First-principles data

According to DFT-HSE06, a (10-11) film of AlP3 (about 10 Å thick, with In for the outermost Al) (remark: doubtful: this k-mesh is coarse for a metal) has a VBM depth below vacuum of 4.26 eV.

According to DFT-r2SCAN, the (001) surface of BiMnO3 (space group Pnma) (10.8 Å film) has a VBM depth below vacuum of 4.59 eV.

At the DFT-PBEsol level, tetragonal ordered Hg₀.₇₅Zn₀.₂₅Te (100) (space group I4̄2m, tetragonal) (9.6 Å thick) shows a VBM depth below vacuum of 5.22 eV.

At the DFT-PBEsol level, orthorhombic HfZr₂TiO₈ (010) (space group Imm2, orthorhombic) (10.1 Å thick) (remark: doubtful: a label or description may not fit the structure that was computed) shows a VBM depth below vacuum of 7.20 eV.

At the DFT-HSE06 level, an atomically thin sheet of WO₂F₂ shows a VBM depth below vacuum of 10.46 eV.

According to HSE03, the (010) surface of Ga2Al3As5 (space group Cm) (6.0 Å film) has a VBM depth below vacuum of 5.59 eV.

According to DFT-HSE06, the (010) surface of Ge2STe (space group P21/m) (4.0 Å film) has a VBM depth below vacuum of 4.95 eV.

According to DFT-r2SCAN, trigonal Pd₂TeSe₆ (112̄0) (space group P3̄1m, trigonal) (6.7 Å thick) has a VBM depth below vacuum of 5.24 eV.